Simulation summary

zirconium nitride (space group P6̄2m), keeping the ZrO lattice / TM / mean density of states in a window of roughly ±0.2 eV centred on EF 0.505 states/eV per atom